compound & space group & functional & calculated bandgap [eV] & observed \\
\hline
SrO & P4/nmm, tetragonal & DD-r2SCANH with spin-orbit coupling & 5.90 & SrO (Fm-3m): band gap = 6.0 eV \\
Ta2La5O12 & C2/m, monoclinic & HSE06 & 1.67 & - \\
Mo2ZrO5 & P1, triclinic & r2SCAN & 0.00 & - \\
MgBaSe2 & Pnma, orthorhombic & HSE06 & 2.52 & - \\